Calculated properties

CH3NHC* → CH3NC* + H* on Rh(111) was studied in optB88-vdW//rev-vdW-DF2 (remark: not checked against measurements), where its Δ_rE for separately adsorbed species equals 0.33 eV.
Within LAK on r2SCAN geometries, a Ga atom (neighbours O at 1.82, 1.83 and 1.91 Å; nearest metal Zn at 2.52 Å; 4.7 Å from the defect) with the most spin in its sphere at an O vacancy holding one H (charge 0; as H on metal; the missing O was bonded to 1 Ga and 3 Zn; nearest metals Ga at 1.7 Å, Zn at 2.2 Å, Zn at 2.3 Å, Zn at 2.7 Å and Zn at 3.3 Å) in a-GaZnO (Ga:Zn = 1:5) (remark: not checked against measurements; a learned potential made the glass; it may ionize in a larger cell; the isotropic part lacks core polarization; this form is never the stable one in HSE06) is found to have an isotropic ⁶⁹Ga hyperfine interaction A_iso of 1793 MHz, a principal ⁶⁹Ga hyperfine coupling constant of smallest magnitude of 1716 MHz, a ⁶⁹Ga hyperfine tensor eigenvalue of second-largest magnitude of 1718 MHz and a principal value of A(⁶⁹Ga) with the largest magnitude of 1944 MHz.
Within ωB97M-V//ωB97X-D3(BJ), gaseous Ga(vinyl) (name: vinylgallium) (remark: not checked against measurements) is found to have a VIE of 8.08 eV and an IP_ad of 7.89 eV.
Silicon on the oxygen site in B-Ta2O5 (space group #15) (4e position, CN = 2 (Ta), average neighbour distance 1.91 Å) was studied in DFT (r2SCAN), where its shortest Si–O bond length, q = +6 equals 1.74 angstrom, its magnitude of the Si displacement from its lattice site for defect charge +6 equals 1.93 angstrom, its shortest Si–O bond length, q = +4 equals 1.71 angstrom, its magnitude of the Si displacement from its lattice site for defect charge +4 equals 2.12 angstrom, its shortest Si–O bond length, q = +2 equals 1.70 angstrom and its magnitude of the Si displacement from its lattice site for defect charge +2 equals 1.90 angstrom.